First-principles data

r2SCAN with HSE06 band edges run on silicon carbodiimide nitride (space group Aea2), Cl in an interstitial position, with the pure elements as reservoirs (remark: a lower state may be missing; not checked against measurements) finished: formation energy with Fermi level in mid gap = 0.67 eV, most stable charge with Fermi level in mid gap = -1 e